MACE-MPA-0 (machine-learned potential) predicts that WPtHg [P4/nmm, tetragonal] (remark: without LO-TO splitting) has an ω_max(Γ) of 170 cm-1.
r2SCAN gives LaRh2PtB [P4/mmm] a volume per atom of 16 Å³/atom.
r²SCAN+D3(BJ) gives HfPt2Te6 [R-3, rhombohedral] a lowest zone-center optical phonon frequency (negative if imaginary) of -58.64 cm-1.
HISS gives B2 CoAl [Pm-3m, cubic] (+3.6% shear strain between [110] and [001]) a lowest zone-center optical phonon frequency (negative if imaginary) of 325.8 cm-1.
AM05 gives KTl3F4 [Pm] a conduction-band effective mass of 0.89 m_0.
HSE06+D3 gives F [P63/m, hexagonal] (at 1 GPa) (remark: doubtful: the pseudopotential, basis or grid may have caused an error) a volume per atom of 15 Å³/atom.
OFR2 predicts that Zn4Te3O [P-43m, cubic] has a heat of formation of -0.6 eV atom⁻¹.
PBEsol predicts that Ba5RaAs3I3 [Cm, monoclinic] (remark: doubtful) has a directional harmonic mean hole mass ⟨1/m_h*⟩⁻¹ of 1.172 m_0.